DFT results

With HSE, we obtain for the (01-12) surface of delafossite AgInO2 [R-3m] (ending in O over AgIn, from the bulk band edges) an ionization potential (IP) of 6.24 eV.
Calculations on the (110) face of tetragonal MoAl₂O₆ [P4₂/mnm] (top layer O (out of 3 O), then 2 O (out of 3 O) and Al₄Mo₂O₆, from the bulk band edges) with r²SCAN yield an ionization potential (IP) of 7.70 eV.
With HSE, we obtain for the (110) surface of AgInS2 [Pna21] (ending in AgS over AgS and InS, from the bulk band edges) an ionization potential (IP) of 6.81 eV.
With HSE, we obtain for the (130) face of post-perovskite PtCaO₃ (top layer CaO, then 2 O, from the bulk band edges) an ionization potential (IP) of 5.20 eV.
Calculations on the (10-11) face of trigonal Zn₂Cu₂Ca₃P₄ [P-3m1] (top layer Ca (out of CaP), then Cu, P (out of CaP) and P, from the bulk band edges) with r²SCAN yield an ionization potential (IP) of 2.29 eV.
Calculations on the (0001) face of δ-GaSe [P6₃mc] (top layer Se, then Ga, from the bulk band edges) with r²SCAN+rVV10 yield an ionization potential (IP) of 5.27 eV. Measurements on GaSe (phase not stated) find an ionisation energy of 5.4 eV.
With r²SCAN+U, we obtain for the (111) face of cubic WMnSrBaO₆ [F-43m] (top layer a half-occupied layer of Mn, then SrO₃, from the bulk band edges) an ionization potential (IP) of 3.53 eV.
Calculations on the (001) face of orthorhombic Cs₂P₃ [Fmmm] (top layer a half-occupied layer of Cs, then P, from the bulk band edges) with r²SCAN+rVV10 (remark: The ionisation energy lies outside the usual range, so it may be wrong) yield an ionization potential (IP) of 1.40 eV.
Calculations on the (100) surface of Pb2ZrTiO6 [I4mm] (ending in 2 O over Pb2ZrTiO2, from the bulk band edges) with r²SCAN yield an ionization potential (IP) of 4.90 eV.
Calculations on the (331) surface of Cs2CoF6 [Fm-3m] (ending in 2 F over Cs, from the bulk band edges) with r²SCAN+U yield an ionization potential (IP) of 7.99 eV.
Calculations on the (110) face of cubic PbTe₂ [Pa-3] (top layer Te, then Pb (out of Pb₂Te₂) and Te, from the bulk band edges) with r²SCAN+rVV10 yield an ionization potential (IP) of 4.25 eV.
Calculations on the (10-14) surface of SrZr4(PO4)6 [R-3] (ending in O over ZrO, from the bulk band edges) with r²SCAN yield an ionization potential (IP) of 7.56 eV.
With r²SCAN, we obtain for the (001) face of monoclinic AlPO₄·2H₂O [P2₁/c] (top layer a half-occupied layer of H, then O, from the bulk band edges) an ionization potential (IP) of 8.17 eV.
With r²SCAN+rVV10, we obtain for the (100) surface of P2S7 [P21/c] (ending in S over S, P, S, S and S, from the bulk band edges) an ionization potential (IP) of 6.53 eV.
With HSE, we obtain for the (10-10) face of HP-Bi₂O₃ (top layer O, then O and BiO, from the bulk band edges) an ionization potential (IP) of 5.56 eV.
Calculations on the (100) face of monoclinic VTi₂Sr₃O₉ [C2/m] (top layer a half-occupied layer of O, then SrTi, from the bulk band edges) with r²SCAN+U yield an ionization potential (IP) of 5.46 eV.